crystal, system, functional, remark, result
2×1-reconstructed clean Si(001) surface at −1.5% biaxial in-plane strain, "reaction Si2H6(g) → SiH3* + SiH3* (dissociative adsorption; the two halves go to facing atoms of two dimer rows) at whichever two nearby dimer atoms give the lowest path (bare Si and bare Si), cell cross-section 2.29 nm² parallel to the surface", transition-state theory on r2SCAN+rVV10, "this method missed its lab check on barriers; a state with two lone dangling bonds may have a lower, spin-polarized form", "log10 of the rate constant of crossing the barrier in s⁻¹ (from the adsorbed state, 800 °C) 9.9; log10 of the rate constant of crossing the barrier in s⁻¹ (from the adsorbed state, 1000 °C) 10.3"
amorphous SiO2 surface with an OH density of 4.1 nm⁻², "reaction O-H* + (O)2BCl* → (O)3B* + HCl (later ligand exchange; following O-H* + BCl3 → O-BCl2* + HCl and then O-H* + O-BCl2* → (O)2BCl* + HCl; the grafted B is bonded to two O of the surface), cell cross-section 1.45 nm² parallel to the surface", transition-state theory on r2SCAN+rVV10, this method missed its lab check on barriers; may be largely strain; one patch of a glass that a learned potential made, "log10 of the rate constant of crossing the barrier in s⁻¹ (from the start of the path, 100 °C) -11.1; log10 of the rate constant of crossing the barrier in s⁻¹ (from the start of the path, 200 °C) -6.2; log10 of the rate constant of crossing the barrier in s⁻¹ (from the start of the path, 300 °C) -3.0; log10 of the rate constant of crossing the barrier in s⁻¹ (from the start of the path, 400 °C) -0.7"
otherwise Cl-covered Si(001)-2×1, "reaction Cl* + H* → HCl(g) (recombinative desorption) at the two atoms of one dimer (Ge-Cl and Ge-H), 2.36 nm² cell", transition-state theory on r2SCAN+rVV10, this method missed its lab check on barriers; the products lie above the transition state, log10 of the rate constant of crossing the barrier in s⁻¹ (400 °C) 0.5; log10 of the rate constant of crossing the barrier in s⁻¹ (600 °C) 3.4; log10 of the rate constant of crossing the barrier in s⁻¹ (800 °C) 5.2; log10 of the rate constant of crossing the barrier in s⁻¹ (1000 °C) 6.5